Calculated properties

Calculations on an ordered monolayer of the carboxylic acid C12H25NO2 (R-COOH → RCOO* + H*, R = 11-aminoundecyl, H* on a surface anion) on bare anatase TiO2(101) (5.17 molecules per nm², 2 per cell) with optB88-vdW on rev-vdW-DF2 geometries (remark: not checked against measurements) yield an average reaction energy per adsorbate (uncoated surface and gas as reference, negative = favourable) of -2.72 eV.
Calculations on F-43m ZnSe containing 6.9×10²⁰ cm⁻³ of N_Se defects (3.12% of Se sites) (periodic array of neutral dopants, at the undoped r2SCAN lattice, no spin-orbit coupling) with TASK on r²SCAN geometries (remark: not checked against measurements) yield a zone-folding-corrected Fermi velocity ratio v_F(doped)/v_F(undoped band) of 0.95, a spectral weight of the unfolded band at the Fermi surface of 95 %, a N-projected weight of the band at E_F of 3.2 % and a Fermi-surface band character from the original atom on the dopant site, before substitution of 2.4 %.
Calculations on the band of the twist of CH2 bonded to two C (one mode per cell) at the reacting site after the step O-H* + Si(nPr)Cl3 → O-Si(nPr)Cl2* + HCl on hydroxyl-covered (0001) face of alpha-Al2O3 with 15.3 bridged OH groups/nm² (1.4 nm² cell) with r²SCAN+rVV10 (remark: not checked against measurements; the product may have lower forms) yield an infrared band strength per cell for out-of-plane polarisation of 0.0 km/mol.
Calculations on CCOH adsorbed on Al/Cu-terminated η2-CuAl(001) (axes b < c < a) with rev-vdW-DF2 yield a smallest bond length between C of the adsorbate and Al of the surface of 1.94 Å, a smallest bond length between C of the adsorbate and Cu of the surface of 1.99 Å, a smallest bond length between O of the adsorbate and Al of the surface of 1.92 Å, a C-C bond length of the adsorbed species of 1.36 Å, a C–O bond length in the adsorbate of 1.53 Å and an O–H bond length in the adsorbate of 0.99 Å.
With r²SCAN on HSE06 geometries, we obtain for a cobalt-on-titanium substitution in tetragonal strontium titanate (charge -1, spin 2, about C1 symmetry, nucleus: Co with 6 O at 1.85 to 2.03 Å, part of the defect and with the most spin) (remark: not checked against measurements; the ground state is unsure; some of the distortion may be the host's own) a ⁵⁹Co nuclear quadrupole coupling constant of 145 MHz.
With r²SCAN, we obtain for an O atom (bonded to 1 In and 3 Zn; 3.20 Å from the defect) at an O vacancy holding two H (charge 0; as two H on metals; the missing O was bonded to 4 In; nearest metals In at 2.2 Å, In at 2.3 Å, In at 2.4 Å, In at 2.8 Å and Zn at 3.0 Å) in amorphous 2:1:3 indium-gallium-zinc oxide (remark: not checked against measurements; a learned potential made the glass; with the core hole its sign may differ) an initial-state O 1s core-level binding energy shift relative to the O average in the defect-free film of 0.01 eV and an initial-state O 1s core-level binding energy shift relative to the same atom in the defect-free structure of 0.04 eV.
With HSE06 on r²SCAN geometries, we obtain for an O atom (bonded to 1 In and 3 Zn at 1.98 to 2.16 Å) in amorphous indium zinc oxide with an atomic In:Zn ratio of 1:3 (defect-free, quenched sample 5) (remark: such values missed their lab check; a learned potential made the glass) a C_Q(¹⁷O) of -2.09 MHz.
Calculations on a Ga atom (with a share of the trapped electrons; neighbours O at 1.85, 1.91 and 1.92 Å; nearest metal Ga at 2.37 Å; 1.66 Å from the defect) at an O vacancy holding one H (charge -1; as H on metal; the missing O was bonded to 3 Ga; nearest metals Ga at 1.7 Å, Ga at 1.7 Å, Ga at 1.7 Å, Ga at 3.5 Å and Ga at 3.7 Å) in amorphous In-Ga-Zn oxide (In:Ga:Zn = 1:4:1) with LAK on r²SCAN geometries (remark: such values missed their lab check; a learned potential made the glass; metals trap two of the electrons, and in HSE06 such forms are almost never as stable as charge +1; the sign means little, as η is near 1) yield a C_Q (e²qQ/h) of ⁷¹Ga of -19.6 MHz and an asymmetry η_Q of the quadrupole coupling tensor of 0.85.
With LC-ωPBE-D3(BJ)/SMD//B3LYP-D4, we obtain for the aqueous Si(OH)2F-OSiH3 + F⁻ reaction (Si–O cleavage, SiO2 cluster model) (1 further explicit water, etchant at 1 mol/L, associative path) (remark: this method missed its lab check; with so few waters the separated reactants lie too high, so the etchant seems too reactive) a reactant-complex free energy at 25 °C, referenced to the free reactants of -21.2 kJ mol⁻¹, a Gibbs free energy change at 25 °C from the separated reactants to transition state 1 (Si-F bond-forming step) of -0.7 kJ mol⁻¹, a Gibbs free energy of the intermediate (adduct) relative to the separated reactants at 25 °C of -33.3 kJ mol⁻¹, a Gibbs energy of the Si–O cleavage/H-transfer transition state TS2 at 25 °C relative to the reactants at infinite separation of 34.3 kJ mol⁻¹ and a free energy of the product complex with respect to the isolated reactants at 25 °C of -22.1 kJ mol⁻¹.
Calculations on Sn in hcp Ru at the symmetric tilt grain boundary with boundary plane (20-21) and rotation axis [1-210] (one solute atom per 0.72 nm²) with r²SCAN (remark: not checked against measurements; the host has moments that may be an artifact) yield a free-surface segregation energy, ΔE_seg^FS, relative to substitutional solute in bulk Ru, for the lowest-energy site on either fracture surface (negative = segregation favored) of -2.74 eV.
Calculations on a Si atom (bonded to 3 H and N; one of 2 alike) of intact adsorbed trisilylamine on clean (-111)-oriented monoclinic HfO2 surface (coverage 0.76 per nm²) with r²SCAN ΔSCF on r²SCAN+rVV10 geometries (remark: its lab check passed, but had no case like this; at best metastable, as a reacted form is lower) yield a BE(Si 2p3/2) relative to E_vac of the surface prior to adsorption (single-line experimental calibration) of 106.46 eV.
With r²SCAN+rVV10, we obtain for germanium-doped wurtzite Zn0.67Mg0.33O (4.17% of the cation sites) with 4.17% compensating cation vacancies (stress-free, one quasi-random Zn28Mg16Ge2O48 cell, uniform polarization reversal through the layered hexagonal structure) a mean anion–cation relative displacement of 1.139 Å and an anion effective charge Z_eff averaged over its displacement of -2.03 e.
Calculations on the reaction Ir(hfac)(CO)2(g) + 8 O3(g) + 5/2 H2(g) → Ir(s) + 5 CO2(g) + 2 CO(g) + 8 O2(g) + 6 HF(g) (hfac: hexafluoroacetylacetonate) with RPBE//rev-vdW-DF2 (remark: this method missed its lab check, putting depositions too far uphill) yield a ΔE_rxn (electronic) of -30.78 eV, a reaction Gibbs energy at 200 °C with all gaseous species at partial pressures of 1 bar of -37.40 eV, a reaction Gibbs energy at 300 °C with all gaseous species at partial pressures of 1 bar of -38.82 eV and a reaction Gibbs energy at 400 °C with all gaseous species at partial pressures of 1 bar of -40.22 eV.
With HSE06 on r²SCAN geometries, we obtain for an O atom (bonded to 2 Ga and 1 Zn; 2.89 Å from the defect) at an O vacancy holding two H (charge 0; as two H on metals; the missing O was bonded to 2 Ga and 1 Zn; nearest metals Ga at 1.7 Å, Zn at 1.8 Å, Ga at 2.1 Å, Ga at 3.0 Å and Ga at 3.3 Å) in amorphous gallium zinc oxide with an atomic Ga:Zn ratio of 2:1 (remark: such values missed their lab check; a learned potential made the glass) a C_Q(¹⁷O) of 5.02 MHz.
With r²SCAN on r²SCAN+rVV10 geometries, we obtain for the reaction Si-O + HBr → Si-Br + H-O of one molecule with one Si-O bond in amorphous SiOCN network in which 11% of the atoms are hydrogen (simulation cell Si40O40N18C10H14) (at one 1.63 Å bond picked for a low transition state, with the attacked Si bonded to 4 O, and the leaving O to 2 Si at an angle of 156° to the bond) (remark: barely checked against measurements; the glass is a bond-switching model; probably about 0.2 eV too low, to judge by coupled cluster on molecules) a saddle-point energy (isolated molecule + pristine glass taken as zero) of 0.80 eV and an activation energy E_a from the lowest-energy pre-reaction state at the bond of 1.08 eV.
Calculations on Zn2SnO4 (P4122) with 6.25% of the O sites occupied by F (3.1×10²¹ cm⁻³) (periodic array of neutral dopants, site beside 3 Zn and 1 Sn, at the undoped r2SCAN lattice, site symmetry 1) with r²SCAN (remark: the same calculation in HSE06 missed its lab check; another form is close in energy, and other methods may prefer it) yield a spin–orbit coupling (SOC) correction to the optical mass for rigid-band filling of the pure host to the same electron density of 0.0 %.
Calculations on a hydrogen–magnesium defect pair (H_i–Mg_Al) in wurtzite aluminum nitride (space group P6_3mc, #186) (net spin 0 μB at charge 0 and 1 μB at charge -1, in a metastable form at charge -1) with r²SCAN (remark: one charge is never the lowest (negative U); one vibration describes it poorly; such values missed their lab check) yield a dimensionless Huang–Rhys coupling constant S for the defect relaxing in charge state 0 from its charge -1 geometry of 19, an effective harmonic phonon energy of the q = 0 potential energy curve in the 0/-1 configuration coordinate diagram of 195 meV and an effective harmonic phonon energy of the q = -1 potential energy curve in the 0/-1 configuration coordinate diagram of 72 meV.
Calculations on terbium-doped HfO2, monoclinic P21/c polymorph, 18.8% cation-site substitution, 4.69% of O sites vacant as compensation (stress-free, one quasi-random Hf26Tb6O61 cell) with HSE06 on r²SCAN+rVV10 geometries (remark: not checked against measurements; the polar phase is strongly distorted) yield an energy relative to the polar orthorhombic Pca2_1 phase of 5.8 meV per formula unit.
Calculations on an In atom (bonded to 5 O; 2.55 Å from the defect) at interstitial H (charge -1; as a hydroxyl; nearest metals Ga at 2.4 Å, In at 2.5 Å, In at 2.6 Å, Ga at 2.6 Å and Ga at 2.8 Å) in amorphous indium gallium oxide with an atomic In:Ga ratio of 1:1 with LAK on r²SCAN geometries (remark: such values missed their lab check, which had only other elements; a learned potential made the glass; it may ionize in a larger cell; metals trap two of the electrons, and in HSE06 such forms are almost never as stable as charge +1; includes a lasting rearrangement of the glass) yield a ¹¹⁵In NMR quadrupolar coupling parameter C_Q of 279 MHz.
With HISS + transition-state theory with r²SCAN prefactors, we obtain for interstitial H in amorphous Ga-Zn oxide (Ga:Zn = 1:1) (162-atom sample no. 5) (remark: a learned potential made the glass; the activation energy is too high, to judge by measurements) a log₁₀(D / cm² s⁻¹) at 100 °C for E_F = E_CBM, including trapping at q = -1 of -21.5, a log₁₀(D / cm² s⁻¹) at 200 °C for E_F = E_CBM, including trapping at q = -1 of -17.1, a log₁₀(D / cm² s⁻¹) at 300 °C for E_F = E_CBM, including trapping at q = -1 of -14.2 and a log₁₀(D / cm² s⁻¹) at 400 °C for E_F = E_CBM, including trapping at q = -1 of -12.2.
With HSE06, we obtain for an H interstitial near where HfO2 meets the (0001) face of GaN (1.2 Å into the GaN from interface 1, the Ga face, (0001), of GaN against HfO2, bonded to 1 N at charge +1, bonded to 1 Ga + 1 Hf at charge -1) (remark: one site in one model; shallow levels aren't counted; its depth differs with its charge) a stable charge state at the VBM of GaN of 1 e and an equilibrium charge state with E_F at the conduction band edge of GaN of -1 e.
With LAK on r²SCAN geometries, we obtain for an O atom (bonded to 4 In; 2.75 Å from the defect) at an O vacancy holding two H (charge 0; as two H on metals; the missing O was bonded to 2 In and 1 Zn; nearest metals Zn at 1.9 Å, In at 2.2 Å, In at 2.4 Å, Zn at 3.2 Å and In at 3.4 Å) in amorphous indium zinc oxide with an atomic In:Zn ratio of 5:1 (remark: such values missed their lab check; a learned potential made the glass; the structure isn't a minimum in HSE06) a C_Q(¹⁷O) of 3.15 MHz.
With r²SCAN+rVV10, we obtain for ClF3 on unpassivated GaN(10-10) (coverage 1.01 per nm², reacted: split into Cl (on N) and 3 × F (on Ga), 3 Cl-F bonds opened) a QTAIM net charge on the adsorbate's original atoms of -2.21 e, a vacuum level shift upon adsorption of 1.64 eV and an adsorbate spin magnetic moment from Hirshfeld partitioning (absolute value) of 0.02 Bohr magnetons.
With r²SCAN+rVV10, we obtain for the reaction Ga(C2H5)* + F* + Zn(C2H5)2(g) → Ga(C2H5)2* + ZnF(C2H5)(g) at a top Ga atom (originally bonded to 6 F) on hexacoordinate site on the (01-12) face of GaF3 (2.01 nm² cell) (remark: not checked against measurements; a state may be metastable) a ligand uptake energy (negative = exothermic) of 1.49 eV.
With rev-vdW-DF2//r²SCAN+rVV10, we obtain for SiH2(NHtBu)2 adsorbed on bare In0.5Ga0.5As(110) (coverage 0.51 per nm², intact) (remark: the same calculation in r2SCAN+rVV10 missed its lab check; the alloy is an ordered stand-in) an energy of adsorption, negative when adsorption is favorable of -1.00 eV.
Calculations on Cl-decorated O vacancy near the interface of amorphous HfO2 on amorphous SiO2 (1.2 Å into the amorphous HfO2 from interface 1) with HISS (remark: one site in one model; includes a wider rearrangement of the stack; not checked against measurements) yield an energy released on binding a free Cl atom, with the defect in charge state +1 both before and after of 5.04 eV.
Calculations on interstitial palladium in C-type scandium oxide (in the lowest form on its migration path) with PBEsol (remark: a rival form or path lies close; not checked against measurements) yield an algebraically smallest eigenvalue of P_ij, the elastic dipole tensor, in the 0 charge state (positive if the crystal expands) of 6.4 eV, a second-largest principal component of the elastic dipole tensor for charge state 0 (positive if the defect expands the lattice) of 20.2 eV and a P_1 in the 0 charge state (elastic dipole principal values ordered P_1 ≥ P_2 ≥ P_3, positive for dilatation of the crystal) of 20.2 eV.
With harmonic transition-state theory on RPBE//rev-vdW-DF2, we obtain for the reaction IrCl(CO)3* → Ir(CO)3* + Cl* on Si-terminated IrSi(011) (axes b < a < c) precovered with 7.6 CH3 per nm² (1.57 nm² cell) (remark: the saddle has no imaginary mode on a rigid slab; the surface itself rearranges; the layer rearranges into a higher form than its reference, and a lower one may exist; may be too fast, as any rise to the separated fragments isn't counted) a common logarithm of the reaction probability per surface collision from the gas phase at 300 °C, layer blocking not included of -38.8.
Calculations on the reaction GaCl3(g) → GaCl2* + Cl* (dissociative adsorption) at two atoms of one trimer (bare As and bare As) on clean InAs(111)B-2×2 (1.92 nm² cell) with HSE06-D3(BJ)//r²SCAN+rVV10 (remark: not checked against measurements) yield a precursor-state adsorption energy before reaction (negative = bound) of -1.27 eV and an E_rxn (product vs. separated reactants) of -0.72 eV.
With RPBE ΔSCF on r²SCAN+rVV10 geometries, we obtain for a Hf atom (in C13H17HfO; bonded to O and 10 C, and to O of the surface) of reacted Hf(MeCp)2Me(OMe) (split into C13H17HfO (on Mo and O) and CH3 (on Mo)) on Mo(110), with half a layer of O in threefold hollows (2×1) (coverage 0.55 per nm²) (remark: its lab check passed, but had no case like this; its calibration, in a metal, may not carry over; other products may be lower; less sure for a transition metal in a compound) a Hf 4f7/2 binding energy (referenced to the Fermi level, calibrated to one measured line) of 16.06 eV.
Calculations on the reaction O-BCl(OH)* + H2O → O-B(OH)2* + HCl (co-reactant's ligand exchange; following O-H* + BCl3 → O-BCl2* + HCl and then O-BCl2* + H2O → O-BCl(OH)* + HCl; the grafted B is bonded to one O of the surface) on α-cristobalite SiO2(101) with a single-silanol density of 4.9 nm⁻² (1.63 nm² cell) with transition-state theory on HSE06-D3(BJ)//r²SCAN+rVV10 with a CCSD(T) cluster correction (remark: r2SCAN+rVV10 missed its lab check on barriers) yield a base-10 logarithm of the forward reaction rate (s⁻¹ per vacant site) for the gaseous reactant at 1 Torr and 100 °C of 2.3, a base-10 logarithm of the forward reaction rate (s⁻¹ per vacant site) for the gaseous reactant at 1 Torr and 200 °C of 2.0, a base-10 logarithm of the forward reaction rate (s⁻¹ per vacant site) for the gaseous reactant at 1 Torr and 300 °C of 1.9, a base-10 logarithm of the forward reaction rate (s⁻¹ per vacant site) for the gaseous reactant at 1 Torr and 400 °C of 1.8, a log_10 k(100 °C) for barrier crossing by the adsorbed reactant (k in s⁻¹) of 4.3 and a log_10 k(200 °C) for barrier crossing by the adsorbed reactant (k in s⁻¹) of 5.9.
Calculations on the Ge–H oxidation reaction between the germanium model cluster GeH2(GeH3)-H and H2SO5 in water (3 further explicit waters, etchant at 1 mol/L, its parts already together, one-step oxidation) with ωB97M-V/SMD//B3LYP-D4 (remark: this method missed its lab check; the change with temperature is unreliable; B3LYP-D4 and ωB97M-V disagree, so the saddle may be misplaced; probably too high, as this functional overestimates saddles with a long O-O bond; ωB97M-V's barriers for Ge and SiGe are far above those from measured etch rates) yield a free energy of activation ΔG_act (80 °C, max. rise from reactants or any prior minimum) of 133.8 kJ mol⁻¹, a log10 of the Eyring rate constant per bond (s⁻¹) at 80 °C and 1 M preassociated etchant of -6.9, a free energy of activation ΔG_act (130 °C, max. rise from reactants or any prior minimum) of 141.7 kJ mol⁻¹ and a log10 of the Eyring rate constant per bond (s⁻¹) at 130 °C and 1 M preassociated etchant of -5.4.